DFT results

According to DFT-PBEsol, PbGeSi₄N₈ (I4̄, #82) (sheared by +1.5% between the [100] and [001] axes) has an electron effective mass of 0.40 m_e.
According to HSE06+D3, C₁₈H₄F₄N₄S₄ (P1̄, #2) (2 GPa) has an electron effective mass of 0.98 m_e.
At the r2SCAN+rVV10 level, C16H4Cl4N4 (P-1) shows an electron effective mass of 3.31 m_e.
At the AM05 level, Li₂KICl₂ (I4̄2m, #121) (keeping the Li₂TlICl₂ lattice) shows an electron effective mass of 0.41 m_e.
At the GLLB-SC level, aluminum selenide (Imm2, #44) (remark: doubtful) shows an electron effective mass of 0.39 m_e.
According to DFT-PBEsol, an ultrathin sheet of Sb₄SSeTe₄ (uniaxial Δa/a_0 = +2% at fixed transverse dimensions, with a the shortest lattice vector) has an electron effective mass of 0.10 m_e.
According to MS2, barium titanate (Amm2, #38) (remark: doubtful) has an electron effective mass of 0.63 m_e. In experiments on BaTiO3 (phase not stated), the electron mass is 10 m_e (smallest effective mass, slightly oxygen-deficient).
At the DFT-r2SCAN level, ordered Hf₀.₅Ti₀.₅O₂ (Pm, #6) shows an electron effective mass of 2.39 m_e.
According to DFT-HSE06, Ba₂ZnS₃ (Pnma, #62) (-0.8% (001) biaxial strain) has an electron effective mass of 0.54 m_e.
At the DFT-r2SCAN level, MgHg2ZnTe4 (P-4m2) (+1% uniaxial strain along [001]) shows an electron effective mass of 0.07 m_e.
According to DFT-PBEsol, LiAcFeH₆ (P3m1, #156) (uniaxially strained by -1% along [0001]) has an electron effective mass of 0.84 m_e.
At the DFT-r2SCAN level, CdIn₄P₄S (R3m, #160) (-1% (0001) biaxial strain) shows an electron effective mass of 0.09 m_e.
According to DFT-PBEsol, CsAlSe₂ (C2/c, #15) has an electron effective mass of 0.26 m_e.
At the DFT-PBEsol level, LaAlTeSe (Pm) (remark: doubtful: the gap is so narrow that the bands may be inverted) shows an electron effective mass of 0.38 m_e.
At the DFT-r2SCAN level, SrTiV2O8 (P-3m1) (+3.6% biaxial strain in the (11-20) plane) shows an electron effective mass of 1.09 m_e.
According to DFT-r2SCAN, YAgSe₂ (C2/m, #12) (-1.5% (100) biaxial strain) (remark: doubtful) has an electron effective mass of 0.72 m_e.
According to DFT-PBEsol, Ag3PSe4 (Pmn21) (+1.6% biaxial strain in the (100) plane, other dimensions held) (remark: doubtful: the gap is so narrow that the bands may be inverted) has an electron effective mass of 0.12 m_e.
According to DFT-PBEsol, aluminum arsenate (C222₁, #20) (-1% (001) biaxial strain) has an electron effective mass of 0.55 m_e.
According to DFT-r2SCAN, Zn2SnGeN4 (Pmn21) has an electron effective mass of 0.13 m_e.
According to HSE06+D3, C2H4N2Se2 (P21/c) (at 0.5 GPa) has an electron effective mass of 1.13 m_e.
At the DFT-HSE06 level, K₂CaBr₄ (I4/mmm, #139) shows an electron effective mass of 0.40 m_e.
At the DFT-HSE06 level, tetragonal strontium stannate (-1.5% (001) biaxial strain) shows an electron effective mass of 0.30 m_e.
According to HSE12s, Cs2ScBr5 (P4/mmm) (remark: doubtful) has an electron effective mass of 2.37 m_e.
At the DFT-r2SCAN level, Cs₄ZnCdSb₂H₂ (Pm, #6) (uniaxially strained by +0.5% along [001]) (remark: doubtful) shows an electron effective mass of 0.42 m_e.
According to r2SCAN+D3(BJ), C₂H₆Cl₅TaSe (Cmc2₁, #36) (remark: doubtful) has an electron effective mass of 4.93 m_e.
At the DFT-r2SCAN level, C₄H₇BrINTe₂ (Cc, #9) (uniaxially strained by +1% along [001]) (remark: doubtful) shows an electron effective mass of 2.68 m_e.
At the TASK level, silicon tetrabromide (I4̄3m, #217) (0.5 GPa) shows an electron effective mass of 1.64 m_e.
According to DFT-PBEsol, Be₃HgSe₄ (P4̄3m, #215) has an electron effective mass of 0.14 m_e.
At the HLE17 level, Ca2PbCl6 (P-31c) shows an electron effective mass of 4.60 m_e.
According to GLLB-SC, MgZn₅Se₆ (P6̄2m, #189) has an electron effective mass of 0.13 m_e.
According to DFT-r2SCAN, Ca3WO6 (P21/c) (+1.5% biaxial strain in the (100) plane) has an electron effective mass of 1.18 m_e.
According to DFT-HSE06, Föppl-structure lithium peroxide (+1.5% axial strain along [11̄00] at fixed cross-section) has an electron effective mass of 0.84 m_e.